Calculated properties

At the r2SCAN + spin-orbit coupling level, hole-type charge carriers in SrCu2O2 (I41/amd, no. 141) shows a highest power factor normalised by the relaxation time at 300 K of 7.9 ×10¹⁰ W/(m K² s), a highest power factor normalised by the relaxation time at 600 K of 11 ×10¹⁰ W/(m K² s) and a highest power factor normalised by the relaxation time at 900 K of 12 ×10¹⁰ W/(m K² s).